alpha-Ga2O3 in R-3c, C at the O position, +4 charge state, C relaxes to an interstitial-like position next to the vacated site by r2SCAN + T-matrix (remark: not checked against measurements; the defect's scattering is probably a little low; a charged defect's resonance can depend on the cell's size) => lowest resonant phonon-scattering frequency (sharp or broad, from the scattering phase shifts) 2.2 THz
monoclinic HfO2 in P21/c, Ti at the Hf position, uncharged by r2SCAN + T-matrix (remark: not checked against measurements; the host's anharmonic force constants fit less well than usual) => lowest resonant phonon-scattering frequency (sharp or broad, from the scattering phase shifts) 8.2 THz